DFT results

Crystal & System & Functional & Remark & Result \\
\hline
antipolar orthorhombic (Pbca) ZrO2 with La on 3.12% of the cation sites and Cl on 1.56% of the anion sites & stress-free, one quasi-random Zr31LaO63Cl cell & r²SCAN+rVV10 & - & mean net Bader charge of La 2.16 e; mean net Bader charge of Zr 2.68 e; mean net Bader charge of O -1.34 e; mean net Bader charge of Cl -0.69 e \\
antipolar Pbca polymorph of ZrO$_{2}$ co-substituted with lanthanum (3.12% of metal sites) and scandium (3.12% of metal sites) and compensated by oxygen vacancies (1.56% of oxygen sites) & no applied stress, one SQS realization with cell contents Zr$_{30}$LaScO$_{63}$ & r²SCAN+rVV10 & - & mean net Bader charge of La 2.12 e; mean net Bader charge of Zr 2.69 e; mean net Bader charge of Sc 2.14 e; mean net Bader charge of O -1.35 e \\
antipolar Pbca ZrO$_{2}$ co-doped with 6.25% La on the cation sublattice and 3.12% Cl on the anion sublattice & no applied stress, one SQS realization with cell contents Zr$_{30}$La$_{2}$O$_{62}$Cl$_{2}$ & r²SCAN+rVV10 & - & mean net Bader charge of La 2.16 e; mean net Bader charge of Zr 2.67 e; mean net Bader charge of O -1.34 e; mean net Bader charge of Cl -0.70 e \\
Pca2₁ ZrO$_{2}$ with 12.5% La on cation sites, compensated by vacancies on 3.12% of O sites & film constrained in plane to the (111) net of the polar phase, biaxially strained by 0%, own lowest-energy orientation, alloy modeled by one Zr$_{28}$La$_{4}$O$_{62}$ SQS & r²SCAN+rVV10 & the best-oriented polar phase is strongly distorted & mean net Bader charge of La 2.15 e; mean net Bader charge of Zr 2.68 e; mean net Bader charge of O -1.35 e \\
antipolar Pbca polymorph of HfO$_{2}$ co-substituted with lanthanum (3.12% of metal sites) and yttrium (3.12% of metal sites) and compensated by oxygen vacancies (1.56% of oxygen sites) & no applied stress, one SQS realization with cell contents Hf$_{30}$LaYO$_{63}$ & r²SCAN+rVV10 & - & mean net Bader charge of La 2.12 e; mean net Bader charge of Hf 2.73 e; mean net Bader charge of Y 2.25 e; mean net Bader charge of O -1.37 e \\